Calculated properties

| Crystal | Space group | System | Theory | Remark | Result |
|---|---|---|---|---|---|
| RuRh2Co | P4/mmm, no. 123 | neutral Rh-site vacancy, 32-site supercell | r²SCAN | - | average nearest-neighbor outward relaxation at the defect site -0.033 Å; largest atomic shift in the host crystal 0.038 Å |
| BaIr2Sn2 | I4/mmm, no. 139 | neutral Ba-site vacancy, 25-site supercell | r²SCAN | - | average nearest-neighbor outward relaxation at the defect site 0.001 Å; largest atomic shift in the host crystal 0.116 Å |
| Pb7S3Se4 | Cm, no. 8 | neutral Se-on-S antisite (site 2 of 3), 42-site supercell | r²SCAN | - | average nearest-neighbor outward relaxation at the defect site 0.059 Å; largest atomic shift in the host crystal 0.059 Å |
| B4N3P | Amm2, no. 38 | neutral P-on-B antisite (next to 2 N), 64-site supercell | r²SCAN | doubtful: the result may have an error that comes from the set-up or the analysis | average nearest-neighbor outward relaxation at the defect site 0.298 Å |
| SrAg4 | I4/mmm, no. 139 | neutral Ag-site vacancy (8-fold site), 25-site supercell | r²SCAN | - | average nearest-neighbor outward relaxation at the defect site -0.264 Å; largest atomic shift in the host crystal 0.876 Å |
| MgGa6Al | P4/mmm | neutral Mg vacancy, 32-atom cell | r²SCAN | - | average nearest-neighbor outward relaxation at the defect site -0.098 Å; largest atomic shift in the host crystal 0.100 Å |
| Hf5NbN6 | R32, no. 155 | neutral Nb-on-Hf antisite (site 2 of 2), 48-site supercell | r²SCAN | - | average nearest-neighbor outward relaxation at the defect site -0.018 Å; largest atomic shift in the host crystal 0.025 Å |
| Hf2Zr2N3 | R3m, no. 160 | neutral N-site vacancy (next to 3 Hf and 3 Zr), 28-site supercell | r²SCAN | - | average nearest-neighbor outward relaxation at the defect site 0.026 Å; largest atomic shift in the host crystal 0.080 Å |
| Ta3MoC2 | P3m1, no. 156 | neutral Mo-site vacancy, 24-site supercell | r²SCAN | - | average nearest-neighbor outward relaxation at the defect site 0.028 Å; largest atomic shift in the host crystal 0.085 Å |
| Mg2AgGa8 | P4/mmm, no. 123 | neutral Ga-on-Mg antisite, 33-site supercell | r²SCAN | - | average nearest-neighbor outward relaxation at the defect site -0.021 Å; largest atomic shift in the host crystal 0.056 Å |
| Sc4HfTiO10 | Cm, no. 8 | neutral Ti-on-Sc antisite (site 2 of 4), 48-site supercell | r²SCAN | - | average nearest-neighbor outward relaxation at the defect site -0.093 Å; largest atomic shift in the host crystal 0.140 Å |
| Mg2Cd3HgS6 | Cm, no. 8 | neutral Hg-on-Mg antisite (site 2 of 2), 36-site supercell | HSE | - | average nearest-neighbor outward relaxation at the defect site 0.091 Å; largest atomic shift in the host crystal 0.109 Å |
| WPd6Zn | P4/mmm, no. 123 | neutral Zn-site vacancy, 32-site supercell | r²SCAN | - | average nearest-neighbor outward relaxation at the defect site 0.003 Å; largest atomic shift in the host crystal 0.053 Å |
| InGa7Sb8 | Pmm2, no. 25 | neutral Sb-site vacancy (site 4 of 6), 32-site supercell | GGA-PBEsol | - | average nearest-neighbor outward relaxation at the defect site -0.563 Å; largest atomic shift in the host crystal 0.614 Å |
| Ag2HgSnTe4 | I-42m, no. 121 | neutral Te-site vacancy, 32-site supercell | r²SCAN | - | average nearest-neighbor outward relaxation at the defect site 0.410 Å; largest atomic shift in the host crystal 0.849 Å |
| GaAl3As3Sb | P3m1, no. 156 | neutral Al-on-Sb antisite, 32-site supercell | r²SCAN | - | average nearest-neighbor outward relaxation at the defect site -0.039 Å; largest atomic shift in the host crystal 0.108 Å |
| demicheleite-(Cl) (BiSCl) | Pnma, no. 62 | neutral Bi-site vacancy, 24-site supercell | rev-vdW-DF2 | - | average nearest-neighbor outward relaxation at the defect site -0.514 Å; largest atomic shift in the host crystal 2.264 Å |
| Mg4La2PtAg | Amm2 | neutral La vacancy (next to 3 Ag and 10 Mg), 32-atom cell | r²SCAN | - | average nearest-neighbor outward relaxation at the defect site -0.065 Å; largest atomic shift in the host crystal 0.202 Å |
| Sr8BiSb5 | I-4, no. 82 | neutral Sr-site vacancy (site 2 of 2), 28-site supercell | r²SCAN | - | average nearest-neighbor outward relaxation at the defect site -0.081 Å; largest atomic shift in the host crystal 0.615 Å |
| Co3Cu3Te8 | R-3m | neutral Co vacancy, 28-atom cell | r²SCAN | - | average nearest-neighbor outward relaxation at the defect site 0.007 Å; largest atomic shift in the host crystal 0.330 Å |
| Sn3GeSi2 | I-4m2, no. 119 | neutral Sn-site vacancy (next to 2 Ge and 2 Si), 30-site supercell | GGA-PBEsol | - | average nearest-neighbor outward relaxation at the defect site -0.573 Å; largest atomic shift in the host crystal 0.727 Å |
| Fe5CoGe6 | P2/m | neutral Fe vacancy (site 2 of 4), 24-atom cell | r²SCAN | - | average nearest-neighbor outward relaxation at the defect site -0.073 Å; largest atomic shift in the host crystal 0.131 Å |
| LaGe3 | R-3m | neutral Ge vacancy (12-fold site), 48-atom cell | GGA-PBEsol | - | average nearest-neighbor outward relaxation at the defect site -0.010 Å; largest atomic shift in the host crystal 0.082 Å |
| Mg4CdTe5 | Cm, no. 8 | neutral Mg-site vacancy (site 4 of 4), 30-site supercell | r²SCAN | - | average nearest-neighbor outward relaxation at the defect site -0.166 Å; largest atomic shift in the host crystal 0.262 Å |